With LDA+U, we obtain for FeSiO3 (C2/c) (ferromagnetically ordered) a maximum site-projected spin moment of 3.592 μB.
Calculations on CeLaCo2Si2 (P4mm) (under biaxial strain of +0.5% in the (001) plane) with PBEsol yield a maximum site-projected spin moment of 0.451 μB, an E_strained − E_unstrained of 0.413 meV atom⁻¹ and a ⟨σ_∥⟩ (tension positive) of 0.676 GPa.
With LAK, we obtain for Sr2RuSnO6 (I4/m) a maximum site-projected spin moment of 1.505 μB.
Calculations on Mn3SeO6 (R3) (fixed Mn3TeO6 cell) with PBE yield a maximum site-projected spin moment of 4.754 μB.